Simulation summary

Crystal & Space group & Functional & Remark & net magnetization [μ_B/atom] \\
\hline
Y2Te3 & R-3m & r2SCAN+D4 & - & 0.0 \\
LiUN2 & I41/amd & r²SCAN & - & 0.0 \\
Na3ScGe2Se6 & P-31c & r2SCAN+rVV10 & - & 0.0 \\
Cu3Ge & Cmcm & r²SCAN & - & 0.0 \\
CoS & F-43m & PBEsol & - & 0.0 \\
Be3SeS2 & Cmc21 & HSE06 & - & 0.0 \\
TmAgS2 & I41md & r²SCAN & 4f moments left out & 0.0 \\
Zn2Ge3O8 & P4332 & r²SCAN & - & 0.0 \\